Task: estimate the HSE06 ΔSCF on r2SCAN+rVV10 geometries result for a surface Hf atom (bonded to 6 O; 1.7 Å below the adsorbate-free surface's top heavy atom) beside reacted Hf(NMe2)4 (turned into C8H25HfN4 (with H from the slab, on N and O)) on aminated m-HfO2(001) with 3.8 bridging NH2/nm² and 3.8 bridging OH/nm² (0.95 nm⁻² coverage) (remark: its lab check passed, but had no case like this; the surface is metastable, as it has a lower form; its calibration, in a metal, may not carry over; other products may be lower; less sure for a transition metal in a compound).
Answer: binding energy Eb of the hafnium 4f7/2 level with respect to the vacuum level of the surface without adsorbates (calibrated to one measured line) 20.34 eV